Simulation summary

formula  symmetry  method  average volume per atom [Å³ per atom]
GeSi5  P3m1  DFT (LDA)  20.3